Ga2AlB2As5 (space group Cm)
functional: PBEsol
energy per atom referenced to the Cm-ordered phase with 42% unlike pairs: -4.878 meV atom⁻¹

Ga5NPAs3 (space group P1), P1 order with 40% unlike pairs
functional: r2SCAN
energy per atom referenced to the Cm-ordered phase with 42% unlike pairs: 2.614 meV atom⁻¹